copper ditelluride (CuTe2) (P-3m1, #164) / r²SCAN+rVV10 / mass density: 7.59 g/cm^3 / formation energy with respect to competing phases: 31 meV atom⁻¹ / cohesive energy (E_coh): 3.06 eV atom⁻¹ / DOS at the Fermi level: 0.50 per eV per atom
MgAsH (Ama2, #40) / DFT (r2SCAN) / mass density: 2.88 g/cm^3 / formation energy with respect to competing phases: 81 meV atom⁻¹ / cohesive energy (E_coh): 2.67 eV atom⁻¹
GaGe2Te3 (P3m1) / r²SCAN+rVV10 / mass density: 5.77 g/cm^3 / cohesive energy (E_coh): 3.25 eV atom⁻¹ / DOS at the Fermi level: 0.087 per eV per atom
K2LiGaF6 (Fm-3m, #225) / DFT (r2SCAN) / mass density: 3.59 g/cm^3 / formation energy with respect to competing phases: -33 meV atom⁻¹ / cohesive energy (E_coh): 4.26 eV atom⁻¹
ThBeSi3 (I4mm, #107) / DFT (r2SCAN) / mass density: 6.47 g/cm^3 / formation energy with respect to competing phases: 244 meV atom⁻¹ / cohesive energy (E_coh): 4.92 eV atom⁻¹ / DOS at the Fermi level: 0.59 per eV per atom
InSn8 (Imma) / r²SCAN+rVV10 / mass density: 5.22 g/cm^3 / formation energy with respect to competing phases: 83 meV atom⁻¹ / cohesive energy (E_coh): 3.29 eV atom⁻¹
Y2CF2 (R-3m, #166) / r²SCAN+rVV10 / mass density: 4.83 g/cm^3 / formation energy with respect to competing phases: 90 meV atom⁻¹ / cohesive energy (E_coh): 6.29 eV atom⁻¹
SrZnOSe (P63mc) / DFT (r2SCAN) / mass density: 4.98 g/cm^3 / formation energy with respect to competing phases: 0 meV atom⁻¹ / cohesive energy (E_coh): 4.16 eV atom⁻¹
Ba5Nd6O5(BO3)6 (R3m, #160) / DFT (r2SCAN) / mass density: 5.62 g/cm^3
Ba2RhH6 (Fm-3m, #225) / DFT (r2SCAN) / mass density: 4.90 g/cm^3 / formation energy with respect to competing phases: -27 meV atom⁻¹ / cohesive energy (E_coh): 3.26 eV atom⁻¹ / DOS at the Fermi level: 0.16 per eV per atom
Tl7Se8 (Fm-3m, #225) / DFT (r2SCAN) / mass density: 8.25 g/cm^3 / formation energy with respect to competing phases: 68 meV atom⁻¹ / cohesive energy (E_coh): 2.60 eV atom⁻¹ / DOS at the Fermi level: 0.32 per eV per atom
Sb4Te3Se3 (Cm) / rev-vdW-DF2 / mass density: 6.09 g/cm^3 / formation energy with respect to competing phases: 4 meV atom⁻¹
Ac2PI (R-3m, #166) / DFT (r2SCAN) / mass density: 7.26 g/cm^3 / formation energy with respect to competing phases: -7 meV atom⁻¹ / cohesive energy (E_coh): 4.49 eV atom⁻¹ / DOS at the Fermi level: 0.36 per eV per atom
KF5 (Fmm2) / vdW-DF3-opt2 / mass density: 2.53 g/cm^3
NaSrIrH6 (F-43m, #216) / DFT (r2SCAN) / mass density: 4.96 g/cm^3 / cohesive energy (E_coh): 3.32 eV atom⁻¹
kyanite-type Al2GeO5 (P-1, #2) / DFT (r2SCAN) / mass density: 4.43 g/cm^3 / formation energy with respect to competing phases: -12 meV atom⁻¹ / cohesive energy (E_coh): 5.92 eV atom⁻¹
Rb4MnZr2Cl12 (R-3m, #166) / r²SCAN+rVV10 / mass density: 3.22 g/cm^3 / formation energy with respect to competing phases: 55 meV atom⁻¹ / cohesive energy (E_coh): 3.98 eV atom⁻¹
Hf3Zr3CoTe2 (P-62m, #189) / r²SCAN+rVV10 / mass density: 10.10 g/cm^3 / formation energy with respect to competing phases: 74 meV atom⁻¹ / cohesive energy (E_coh): 5.85 eV atom⁻¹ / DOS at the Fermi level: 0.57 per eV per atom
CaMgHf2N4 (R-3m, #166) / DFT (r2SCAN) / mass density: 8.19 g/cm^3 / formation energy with respect to competing phases: 15 meV atom⁻¹ / cohesive energy (E_coh): 6.19 eV atom⁻¹
Na2ReNCl4 (P4mm, #99) / rev-vdW-DF2 / mass density: 3.56 g/cm^3
YThScGa6 (P-6m2) / DFT (r2SCAN) / mass density: 6.98 g/cm^3 / formation energy with respect to competing phases: 44 meV atom⁻¹ / cohesive energy (E_coh): 4.13 eV atom⁻¹ / DOS at the Fermi level: 0.38 per eV per atom
Ca2Ni2H3 (R-3m) / DFT (r2SCAN) / mass density: 3.97 g/cm^3 / formation energy with respect to competing phases: 131 meV atom⁻¹ / cohesive energy (E_coh): 3.26 eV atom⁻¹ / DOS at the Fermi level: 0.35 per eV per atom
Th2AsON (P3m1, #156) / r²SCAN+rVV10 / mass density: 9.56 g/cm^3 / cohesive energy (E_coh): 7.26 eV atom⁻¹
Na2SnSb2 (I-42d) / r²SCAN+rVV10 / mass density: 4.23 g/cm^3 / formation energy with respect to competing phases: 37 meV atom⁻¹ / cohesive energy (E_coh): 2.59 eV atom⁻¹